First-principles data

When CuCo2Se3 (Pnma) is calculated with r2SCAN+rVV10, the maximum local magnetic moment is 2.08 Bohr magnetons, the magnetisation μ_0M is 0.00 T, the unsigned degree of spin polarisation at E_F is 0.00 % and the FM stabilisation energy against the most favourable competing order is -129 meV per magnetic atom. When Sr5CaRu3H18 (P3m1) is calculated with r2SCAN, harmonic, the lowest zone-center optical phonon frequency from r2SCAN (imaginary modes shown as negative) is 70 cm⁻¹, the highest zone-centre mode frequency from r²SCAN, neglecting LO–TO splitting is 1800 cm⁻¹, the minimum r2SCAN phonon frequency at cell-doubling zone-boundary points (negative if imaginary) is 38 cm⁻¹, the wavenumber of the largest imaginary mode at the r²SCAN level (written as negative, 0 if absent) is 0 cm⁻¹, the maximum phonon frequency (r2SCAN) is 1803 cm⁻¹ and the mean vibrational frequency from the r²SCAN functional is 749 cm⁻¹. We ran r2SCAN+U on Ba2FeCrO5 (Cm) and found that its D_calc is 5.46 g/cm3 and its energy relative to competing phases is -19 meV atom⁻¹. When chalcopyrite ZnSiSb2 (without spin polarization) is calculated with r2SCAN+rVV10, the ΔH_f is 0.00 eV per atom.